Computed values

Task: estimate the r2SCAN+rVV10+SOC result for a neutral Ga-on-Pd antisite in PdGa4Al (I4/mcm) (24-atom cell) (remark: doubtful).
Answer: density of states within about 0.4 eV of the Fermi level 0.269 states/eV per atom

Task: estimate the BEEF-vdW result for a neutral Cu monovacancy in CuCoAc₂O₆ (No. 12) (40-site supercell).
Answer: density of states within about 0.4 eV of the Fermi level 0.554 states/eV per atom, spin polarisation near the Fermi level -63.05 % and largest spin moment on one atom 1.166 μB

Q: What does TASK give for IrCaB (No. 12)?
A: The density of states within about 0.4 eV of the Fermi level is 0.228 states/eV per atom.

Task: estimate the HSE06 result for a neutral Sn monovacancy (site 2 of 2) in beta-SnLi (No. 141) (24-site supercell).
Answer: density of states within about 0.4 eV of the Fermi level 0.234 states/eV per atom

Q: What does BEEF-vdW give for V3Pt5 (Amm2)?
A: The density of states within about 0.4 eV of the Fermi level is 1.034 states/eV per atom.

Task: estimate the r²SCAN result for a neutral Sn vacancy in Sc3Ir2NiSn3 (P31m) (27-atom cell).
Answer: density of states within about 0.4 eV of the Fermi level 0.439 states/eV per atom

Task: estimate the GGA-PBEsol result for an O dopant on a N site (site 5 of 6) in NbZr₄HfN₆ (No. 156) (1 in every 18 substituted).
Answer: density of states within about 0.4 eV of the Fermi level 0.341 states/eV per atom

Q: What does r2SCAN+SOC give for a neutral Al monovacancy in AlY₄S₃ (No. 65) (32-site supercell)?
A: The density of states within about 0.4 eV of the Fermi level is 0.391 states/eV per atom.

Q: What does r²SCAN give for a Zr dopant on an Y site in ZnCuRhY₃Mg₃ (No. 143) (1 in every 9 substituted)?
A: The density of states within about 0.4 eV of the Fermi level is 0.738 states/eV per atom.

Q: What does r2SCAN+SOC give for FeSi2 (P4/mmm)?
A: The density of states within about 0.4 eV of the Fermi level is 0.376 states/eV per atom.

Task: estimate the HSEsol result for a neutral N interstitial in NbMoPt14 (P4/mmm) (32-atom cell).
Answer: density of states within about 0.4 eV of the Fermi level 0.558 states/eV per atom

Task: estimate the r2SCAN-L result for D024 TiPt3 (P63/mmc).
Answer: density of states within about 0.4 eV of the Fermi level 0.578 states/eV per atom

Task: estimate the optPBE-vdW result for a Ga dopant on a Si site (site 1 of 4) in Sn₄Si₄C₃Ge₅ (No. 1) (1 in every 8 substituted).
Answer: density of states within about 0.4 eV of the Fermi level 0.104 states/eV per atom

Q: What does HSE06 give for a Mg dopant on an In site in InTi₂N MAX phase (1 in every 8 substituted)?
A: The density of states within about 0.4 eV of the Fermi level is 0.395 states/eV per atom.

Q: What does r²SCAN give for neutral antisite Fe on the P sublattice in Fe₃W₂P (No. 194) (36-site supercell)?
A: The density of states within about 0.4 eV of the Fermi level is 0.682 states/eV per atom, the spin polarisation near the Fermi level is -6.31 %, the net spin moment of the cell is 46.61 μB and the largest spin moment on one atom is 2.623 μB.

Q: What does HSE06 give for WIrO₅ (No. 38)?
A: The density of states within about 0.4 eV of the Fermi level is 0.194 states/eV per atom.

Task: estimate the GGA-PBEsol result for La₃Mg₄ (No. 139).
Answer: density of states within about 0.4 eV of the Fermi level 0.990 states/eV per atom

Q: What does LDA give for the neutral Ni self-interstitial in Cu₃Ni₃S₈ (No. 166) (28-site supercell)?
A: The density of states within about 0.4 eV of the Fermi level is 0.688 states/eV per atom.

Task: estimate the r²SCAN result for Pb substituting for Ga in Y3Pd4Ga4 (C2/m) (1 in 12).
Answer: density of states within about 0.4 eV of the Fermi level 0.523 states/eV per atom

Q: What does TM give for a neutral Pt monovacancy (site 1 of 4) in AuPt₉Nb₂ (No. 123) (24-site supercell)?
A: The density of states within about 0.4 eV of the Fermi level is 0.536 states/eV per atom.

Task: estimate the r²SCAN result for Pd₆MnHf (No. 194).
Answer: density of states within about 0.4 eV of the Fermi level 0.664 states/eV per atom, spin polarisation near the Fermi level 2.43 % and largest spin moment on one atom 4.279 μB

Task: estimate the GGA-PBEsol result for a Sn dopant on a Ti site (site 1 of 3) in Ti₅MgN₆ (No. 12) (1 in every 15 substituted).
Answer: density of states within about 0.4 eV of the Fermi level 0.300 states/eV per atom

Task: estimate the r²SCAN result for Pd₂GdGe₂ (No. 69).
Answer: density of states within about 0.4 eV of the Fermi level 0.497 states/eV per atom, spin polarisation near the Fermi level -8.87 %, shear modulus (Hill average) 40.97 GPa, Young's modulus (Hill average) 110.5 GPa, largest spin moment on one atom 7.143 μB and Poisson's ratio (Hill average) 0.348

Task: estimate the r2SCAN+SOC result for a neutral Si monovacancy in AlHf₂Si₂ (No. 71) (30-site supercell).
Answer: density of states within about 0.4 eV of the Fermi level 0.333 states/eV per atom